First-principles data

| Formula | Space group | Theory | Result |
|---|---|---|---|
| monoclinic Ba2 Na3 Pa1 Se6 | C2/m | r2SCAN+rVV10 | principal EFG component Vzz at the Ba site 5.32 ×10²¹ V/m²; asymmetry parameter of the electric field gradient at Ba 0.36; magnitude of e²qQ/h at the Ba site 30.4 MHz; highest nuclear quadrupole resonance frequency of barium 15.5 MHz; principal EFG component Vzz at the Pa site -5.41 ×10²¹ V/m²; asymmetry parameter of the electric field gradient at Pa 0.33 |
| rhombohedral Ge1 Rh1 Sr2 | R3m | r2SCAN+rVV10 | principal EFG component Vzz at the Rh site 8.50 ×10²¹ V/m²; asymmetry parameter of the electric field gradient at Rh 0.00; principal EFG component Vzz at the Ge site 11.0 ×10²¹ V/m²; asymmetry parameter of the electric field gradient at Ge 0.00; magnitude of e²qQ/h at the Ge site 52.1 MHz; highest nuclear quadrupole resonance frequency of germanium 8.69 MHz |
| VRh2Ir | Cmcm | DFT-r2SCAN | principal EFG component Vzz at the V site -1.60 ×10²¹ V/m²; asymmetry parameter of the electric field gradient at V 0.17; magnitude of e²qQ/h at the V site 2.01 MHz; highest nuclear quadrupole resonance frequency of vanadium 0.429 MHz; principal EFG component Vzz at the Rh site -2.59 ×10²¹ V/m²; asymmetry parameter of the electric field gradient at Rh 0.93 |
| cubic Ag1 As1 Cl6 Rb2 | Fm-3m | r2SCAN+rVV10 | principal EFG component Vzz at the Rb site 0.00 ×10²¹ V/m²; principal EFG component Vzz at the Ag site 0.00 ×10²¹ V/m²; principal EFG component Vzz at the As site 0.00 ×10²¹ V/m²; principal EFG component Vzz at the Cl site 16.1 ×10²¹ V/m²; asymmetry parameter of the electric field gradient at Cl 0.00; magnitude of e²qQ/h at the Cl site 31.8 MHz |
| CsWH2F8 | P-1 | r2SCAN+U | principal EFG component Vzz at the Cs site 7.87 ×10²¹ V/m²; asymmetry parameter of the electric field gradient at Cs 0.97; magnitude of e²qQ/h at the Cs site 0.653 MHz; highest nuclear quadrupole resonance frequency of cesium 0.126 MHz; principal EFG component Vzz at the W site -18.4 ×10²¹ V/m²; asymmetry parameter of the electric field gradient at W 0.54 |
| Zr2PdZn2 | C2/m | DFT-r2SCAN | principal EFG component Vzz at the Pd site 9.81 ×10²¹ V/m²; asymmetry parameter of the electric field gradient at Pd 0.12; magnitude of e²qQ/h at the Pd site 157 MHz; highest nuclear quadrupole resonance frequency of palladium 46.8 MHz |
| Na4Sc3NpS8 | R-3m | DFT-r2SCAN | principal EFG component Vzz at the Sc site 0.78 ×10²¹ V/m²; asymmetry parameter of the electric field gradient at Sc 0.72; magnitude of e²qQ/h at the Sc site 4.15 MHz; highest nuclear quadrupole resonance frequency of scandium 0.839 MHz |
| monoclinic Ba1 O7 Si2 Ti1 | C2 | DFT-r2SCAN | principal EFG component Vzz at the Ba site -17.8 ×10²¹ V/m²; asymmetry parameter of the electric field gradient at Ba 0.92; magnitude of e²qQ/h at the Ba site 101 MHz; highest nuclear quadrupole resonance frequency of barium 57.4 MHz; principal EFG component Vzz at the Ti site -6.66 ×10²¹ V/m²; asymmetry parameter of the electric field gradient at Ti 0.21 |
| orthorhombic Al1 Fe4 Ge1 | Pmc21 | DFT-r2SCAN | principal EFG component Vzz at the Al site -1.35 ×10²¹ V/m²; asymmetry parameter of the electric field gradient at Al 0.18; magnitude of e²qQ/h at the Al site 4.79 MHz; highest nuclear quadrupole resonance frequency of aluminum 1.43 MHz; principal EFG component Vzz at the Ge site -3.27 ×10²¹ V/m²; asymmetry parameter of the electric field gradient at Ge 0.28 |
| hexagonal Ga3 Hf3 Ti2 | P63/mcm | DFT-r2SCAN | principal EFG component Vzz at the Hf site -12.1 ×10²¹ V/m²; asymmetry parameter of the electric field gradient at Hf 0.44; magnitude of e²qQ/h at the Hf site 985 MHz; highest nuclear quadrupole resonance frequency of hafnium 207 MHz; principal EFG component Vzz at the Ti site -2.11 ×10²¹ V/m²; asymmetry parameter of the electric field gradient at Ti 0.00 |
| monoclinic K2 O7 Te1 U1 | P21/c | DFT-r2SCAN | principal EFG component Vzz at the U site 66.4 ×10²¹ V/m²; asymmetry parameter of the electric field gradient at U 0.49; principal EFG component Vzz at the Te site -3.95 ×10²¹ V/m²; asymmetry parameter of the electric field gradient at Te 0.28 |
| monoclinic C8H4F4O | P21/c | r2SCAN+rVV10 | principal EFG component Vzz at the O site -18.2 ×10²¹ V/m²; asymmetry parameter of the electric field gradient at O 0.31; magnitude of e²qQ/h at the O site 11.3 MHz; highest nuclear quadrupole resonance frequency of oxygen 3.31 MHz |